Simulation summary

compound & space group & case & functional & remark & result & lab value \\
\hline
Cl5 Rb2 S1 Ta1 & I4mm & - & HSE06 & - & calculated widest gap near the Fermi level 3.467 eV; calculated gap between filled and empty levels 3.467 eV & - \\
CoCNO2H5Cl2 & C2/c & neutral hydrogen vacancy (site 2 of 3), simulation box of 48 atoms & r²SCAN+rVV10 & - & calculated widest gap near the Fermi level 1.062 eV; calculated gap between filled and empty levels 0.025 eV & - \\
CuBSSe & Cc & Te substituting for S, 1 in 10 & vdW-DF3-opt1 & - & calculated widest gap near the Fermi level 1.343 eV; calculated gap between filled and empty levels 1.343 eV & - \\
P4 Pd1 Si3 & I-42m & arsenic replacing silicon (site 1 of 2), on 1 of 12 sublattice sites & r2SCAN & - & calculated widest gap near the Fermi level 0.263 eV; calculated gap between filled and empty levels 0.000 eV & - \\
Ba2 Hf1 Se4 & P21/m & - & ωB97X & - & calculated widest gap near the Fermi level 7.749 eV; calculated gap between filled and empty levels 7.749 eV & - \\
In2 S3 & I41md & - & HSE06 & - & calculated widest gap near the Fermi level 2.925 eV; calculated gap between filled and empty levels 2.925 eV & In2 S3 (I41/amd): band gap 2.1 eV \\
Ag2 Se3 Sn1 & Fdd2 & cadmium replacing silver (site 1 of 3), on 1 of 8 sublattice sites & MS-PBEl & - & calculated widest gap near the Fermi level 0.421 eV; calculated gap between filled and empty levels 0.000 eV & undoped Ag2 Se3 Sn1 (phase not stated): band gap 0.84 eV (77 K, photoelectric gap, photoconductivity) \\
ordered Ga0.5Al0.5As & Pm & - & HSE06 & - & calculated widest gap near the Fermi level 2.030 eV; calculated gap between filled and empty levels 2.030 eV & - \\
Cd6 Se5 Te1 & Pm & phosphorus replacing selenium (site 3 of 5), on 1 of 10 sublattice sites & HSE03 & doubtful & calculated widest gap near the Fermi level 0.880 eV; net spin moment of the cell 0.000 μB; largest spin moment on one atom 0.000 μB & - \\
ordered Mg0.5Cd0.25Zn0.25Te & I-42m & neutral cadmium vacancy, simulation box of 32 atoms & HSE06 & doubtful: the k-mesh, or the interpolation on it, may be too coarse & calculated widest gap near the Fermi level 1.595 eV; net spin moment of the cell 2 μB; largest spin moment on one atom 0.290 μB & - \\
Be1 Hg3 S4 & I-42m & - & HSE06 & - & calculated widest gap near the Fermi level 1.452 eV; calculated gap between filled and empty levels 1.452 eV & - \\
F6 Mo1 Na1 Tl2 & Fm-3m & tin replacing thallium, on 1 of 8 sublattice sites & HSE06 & doubtful: the moment doesn't fit the electron count, so bands are partly filled on this k-mesh & calculated widest gap near the Fermi level 2.543 eV; calculated gap between filled and empty levels 0.000 eV; net spin moment of the cell 11.75 μB; largest spin moment on one atom 1.971 μB & - \\
K2 P3 & Fmmm & - & HSE06 & - & calculated widest gap near the Fermi level 1.333 eV; calculated gap between filled and empty levels 1.333 eV & - \\
PbB2Se4 & I422 & Bi substituting for Se, 1 in 16 & HSE06 & - & calculated widest gap near the Fermi level 0.903 eV; calculated gap between filled and empty levels 0.655 eV; net spin moment of the cell 1 μB; largest spin moment on one atom 0.174 μB & - \\
GeAs2Te4 & R-3m & Cl substituting for Te (6-fold site), 1 in 16 & vdW-DF2 & - & calculated widest gap near the Fermi level 0.350 eV; calculated gap between filled and empty levels 0.000 eV & - \\
ordered HfSn0.5Ge0.5O4 & Pmmm & - & DD-r²SCANH & - & calculated widest gap near the Fermi level 4.429 eV; calculated gap between filled and empty levels 4.429 eV & - \\